With the learned potential PET-MAD (on structures that it relaxed and DFT didn't), we obtain for Na3BaYO4 (sodium barium yttrium oxide) (Cm) (ion: Na, by: vacancy) a sodium vacancy migration energy E<sub>m</sub> (machine-learning interatomic potential) of 0.27 eV.

Calculations on NaAl<sub>2</sub>F<sub>7</sub> (#74) (ion: Na, by: vacancy) with the learned potential PET-MAD (on structures that it relaxed and DFT didn't) yield a sodium vacancy migration energy E<sub>m</sub> (machine-learning interatomic potential) of 0.29 eV and an activation energy for sodium migration in all three dimensions by the vacancy mechanism, from a machine-learned interatomic potential of 0.91 eV.